Computed values

Pb3GeSe6 (Pm, no. 6); rev-vdW-DF2 (remark: doubtful: the cell and its end members may not have kept one structure); mixing energy relative to Ge2Se3 and Pb2Se3 in the R-3m structure: 24.64 meV atom⁻¹